First-principles data

optB88-vdW//r2SCAN+rVV10 run on amorphous Al₂O₃ with 7.2 OH per 100 Å² of surface, HfCl4 adsorbed, 1.11 nm² periodic slab model (remark: not checked against measurements; includes a surface proton's move; one patch of a glass that a learned potential made; the slab has a lower form) finished: adsorption energy for molecular (undissociated) adsorption, negative if favorable = -2.37 eV
r2SCAN+rVV10 run on SiOCH model surface of methylated a-SiO₂ (2.8 Si-CH₃/nm², 1.4 OH/nm²), TiBr4 adsorbed on a full inhibitor layer of (dimethylamino)trimethylsilane (bound by SiMe3(NMe2) + H* → SiC3H9* + C2H7N; 0.7 per nm²), 1.45 nm² periodic slab model (remark: not checked against measurements; one patch of a glass that a learned potential made; the slab may have a lower form) finished: adsorption energy for molecular (undissociated) adsorption, negative if favorable = -0.50 eV